Compound  Case  Method  Remark  Bond dissociation energy at 0 K [eV]
gas-phase dissociation In(OMe) → In + OCH3  -  ωB97M-V//ωB97X-D3(BJ)  not checked against measurements  3.35
SiHF₂I → SiF₂I + H (gas phase)  -  r2SCAN-D4//ωB97X-D3(BJ)  not checked against measurements  3.75
gas-phase dissociation Si(NMe2)2(OEt) → Si(NMe2)2 + OEt  -  PBE0-D3(BJ)//ωB97X-D3(BJ)  not checked against measurements; a structure keeps a stray imaginary mode  2.84
gas-phase dissociation BMe2(AsH3) → BMe2 + AsH3  -  CCSD(T)//ωB97X-D3(BJ)  not checked against measurements; the neutral has a lower form  0.46
TeO₃ → TeO₂ + O (gas phase)  -  CCSD(T)//ωB97X-D3(BJ)  not checked against measurements  1.91
gas-phase dissociation HfCp2(OMe) → HfCp2 + OCH3  -  B2GP-PLYP-D3(BJ)//ωB97X-D3(BJ)  not checked against measurements; a ground state's spin is unsure  5.15
gas-phase dissociation Ga(MeCp)Me2 → Ga(MeCp)Me + CH3  -  B2GP-PLYP-D3(BJ)//ωB97X-D3(BJ)  not checked against measurements  3.11
the gas-phase dissociation SnH2(OMe) → SnH(OMe) + H  -  PBE0-D3(BJ)//ωB97X-D3(BJ)  not checked against measurements  1.48
gas-phase dissociation RhCp(py) → Rh(py) + Cp  py: pyridine  B2GP-PLYP-D3(BJ)//ωB97X-D3(BJ)  not checked against measurements  4.19
gas-phase dissociation ZnEt2(NHMe2) → ZnEt(NHMe2) + C2H5  -  ωB97M-V//ωB97X-D3(BJ)  not checked against measurements  2.93
MoOS → MoO + S (gas phase)  -  r2SCAN-D4//ωB97X-D3(BJ)  not checked against measurements  4.92
gas-phase dissociation RuCpMe(CO) → RuCpMe + CO  -  r2SCAN-D4//ωB97X-D3(BJ)  not checked against measurements  2.29
gas-phase dissociation HfCl3(NEtMe) → HfCl3 + NEtMe  -  r2SCAN-D4//ωB97X-D3(BJ)  not checked against measurements  4.03
the gas-phase dissociation C6HF5 → C6F5 + H  parent molecule: pentafluorobenzene  B2GP-PLYP-D3(BJ)//ωB97X-D3(BJ)  not checked against measurements  5.07
gas-phase dissociation InCl(NEtMe) → InCl + NEtMe  -  ωB97M-V//ωB97X-D3(BJ)  not checked against measurements  0.50
gas-phase dissociation Mo(NtBu)(NMe2)2 → Mo(NMe2)2 + NtBu  -  B2GP-PLYP-D3(BJ)//ωB97X-D3(BJ)  not checked against measurements; a ground state's spin is unsure  5.19
WF₂(NH₂) → WF(NH₂) + F (gas phase)  -  PBE0-D3(BJ)//ωB97X-D3(BJ)  not checked against measurements; a ground state's spin is unsure  5.76
gas-phase dissociation RhMe(CO)3 → RhMe(CO)2 + CO  -  PBE0-D3(BJ)//ωB97X-D3(BJ)  not checked against measurements  1.55
CBr₃ → CBr₂ + Br (gas phase)  -  CCSD(T)//ωB97X-D3(BJ)  not checked against measurements  2.22
gas-phase dissociation Ni(MeCp)2 → Ni(MeCp) + MeCp  -  B2GP-PLYP-D3(BJ)//ωB97X-D3(BJ)  not checked against measurements  3.06
IrH₂F → IrHF + H (gas phase)  -  PBE0-D3(BJ)//ωB97X-D3(BJ)  not checked against measurements; a ground state's spin is unsure  3.08
the gas-phase dissociation AlH2Br → AlHBr + H  -  PBE0-D3(BJ)//ωB97X-D3(BJ)  not checked against measurements  3.31
the gas-phase dissociation WMe3 → WMe2 + CH3  -  CCSD(T)//ωB97X-D3(BJ)  not checked against measurements  2.94
HfCl(OH)₃ → Hf(OH)₃ + Cl (gas phase)  -  ωB97M-V//ωB97X-D3(BJ)  not checked against measurements  5.41